DFT results

DFT (r2SCAN) predicts that Co16VY2 (space group #160) has an average Bader volume of Y of 14.0 Å3, an average Bader volume of V of 10.2 Å3 and an average Bader volume of Co of 12.7 Å3.
DFT (r2SCAN) gives Ag2Al2Zn3 (space group #12) an average Bader volume of Ag of 19.4 Å3, an average Bader volume of Zn of 16.1 Å3 and an average Bader volume of Al of 12.2 Å3.
DFT (r2SCAN) predicts that ZrCuIn (space group Cmcm) has an average Bader volume of Zr of 16.5 Å3, an average Bader volume of Cu of 16.1 Å3 and an average Bader volume of In of 22.1 Å3.
DFT (r2SCAN) predicts that BeFO4PRa (space group #9) has an average Bader volume of Ra of 27.1 Å3, an average Bader volume of Be of 1.3 Å3, an average Bader volume of P of 2.7 Å3, an average Bader volume of O of 14.8 Å3 and an average Bader volume of F of 14.0 Å3.
DFT (r2SCAN) predicts that BaF6Se (space group #166) has an average Bader volume of Ba of 23.3 Å3, an average Bader volume of Se of 9.5 Å3 and an average Bader volume of F of 14.4 Å3.
DFT (r2SCAN) gives Pd3S2Sn2 (space group #199) an average Bader volume of Pd of 18.5 Å3, an average Bader volume of Sn of 21.3 Å3 and an average Bader volume of S of 20.4 Å3.
r²SCAN+rVV10 predicts that C14H20BClFeOSn (space group #2) has an average Bader volume of Fe of 10.2 Å3, an average Bader volume of Sn of 16.3 Å3, an average Bader volume of H of 6.8 Å3, an average Bader volume of B of 2.5 Å3, an average Bader volume of C of 11.3 Å3 and an average Bader volume of O of 13.7 Å3.
r²SCAN+U predicts that Cr2MnO8Sr (space group #164) has an average Bader volume of Sr of 17.2 Å3, an average Bader volume of Mn of 9.5 Å3, an average Bader volume of Cr of 7.2 Å3 and an average Bader volume of O of 16.5 Å3.
DFT (r2SCAN) gives CoNi2Zn3 (space group #65) an average Bader volume of Co of 12.1 Å3, an average Bader volume of Ni of 12.1 Å3 and an average Bader volume of Zn of 11.4 Å3.
DFT (r2SCAN) gives BaLaPt2Zn2 (space group P-3m1) an average Bader volume of Ba of 27.9 Å3, an average Bader volume of La of 20.9 Å3, an average Bader volume of Pt of 30.3 Å3 and an average Bader volume of Zn of 18.2 Å3.
DFT (r2SCAN) gives Ge6LaMn6 (space group #38) an average Bader volume of La of 20.2 Å3, an average Bader volume of Mn of 12.8 Å3 and an average Bader volume of Ge of 19.8 Å3.
DFT (r2SCAN) predicts that BaPbF6 (barium hexafluoroplumbate) (space group #166) has an average Bader volume of Ba of 23.6 Å3, an average Bader volume of Pb of 13.1 Å3 and an average Bader volume of F of 15.0 Å3.
r²SCAN+rVV10 predicts that ClN3Pa2 (space group #12) has an average Bader volume of Pa of 17.1 Å3, an average Bader volume of N of 13.8 Å3 and an average Bader volume of Cl of 28.1 Å3.
DFT (r2SCAN) predicts that MnNb2Ru (space group #123) has an average Bader volume of Nb of 13.8 Å3, an average Bader volume of Mn of 13.9 Å3 and an average Bader volume of Ru of 18.4 Å3.
DFT (r2SCAN) predicts that Ga2Sn (space group #227) has an average Bader volume of Ga of 18.9 Å3 and an average Bader volume of Sn of 25.7 Å3.
DFT (r2SCAN) predicts that CuIrY (space group #74) has an average Bader volume of Y of 14.4 Å3, an average Bader volume of Ir of 22.6 Å3 and an average Bader volume of Cu of 13.9 Å3.
DFT (r2SCAN) predicts that BeP2 (beryllium diphosphide) (space group #92) has an average Bader volume of Be of 2.4 Å3 and an average Bader volume of P of 23.4 Å3.
r²SCAN+rVV10 gives Cu3Sr2 (space group #164) an average Bader volume of Sr of 35.7 Å3 and an average Bader volume of Cu of 20.3 Å3.
DFT (r2SCAN) predicts that Au4Ca3In (space group #166) has an average Bader volume of Ca of 13.1 Å3, an average Bader volume of Au of 29.7 Å3 and an average Bader volume of In of 21.9 Å3.
DFT (r2SCAN) predicts that CrFe11La (space group #44) has an average Bader volume of La of 19.6 Å3, an average Bader volume of Cr of 12.3 Å3 and an average Bader volume of Fe of 13.4 Å3.
DFT (r2SCAN) gives Cu4Ni3Zn2 (space group #12) an average Bader volume of Ni of 11.6 Å3, an average Bader volume of Cu of 11.4 Å3 and an average Bader volume of Zn of 11.1 Å3.
r²SCAN+rVV10 predicts that AsAuK2S4 (space group #11) has an average Bader volume of K of 21.3 Å3, an average Bader volume of Au of 28.9 Å3, an average Bader volume of As of 14.1 Å3 and an average Bader volume of S of 30.9 Å3.
DFT (r2SCAN) gives LiBiCdF6 (space group P-31c) an average Bader volume of Li of 3.0 Å3, an average Bader volume of Bi of 17.6 Å3, an average Bader volume of Cd of 14.3 Å3 and an average Bader volume of F of 15.4 Å3.
DFT (r2SCAN) predicts that Ga3Pd3Sc (space group #148) has an average Bader volume of Sc of 10.8 Å3, an average Bader volume of Pd of 19.5 Å3 and an average Bader volume of Ga of 15.4 Å3.